DFT results

According to rev-vdW-DF2, AuGeSb (#216) has an electronic density of states near the Fermi level (within about 0.2 eV) of 0.287 states/eV per atom and a mean Fermi speed of 7.734 10⁵ m/s.

At the r²SCAN level, Au4Sn (#87) shows an electronic density of states near the Fermi level (within about 0.2 eV) of 0.300 states/eV per atom.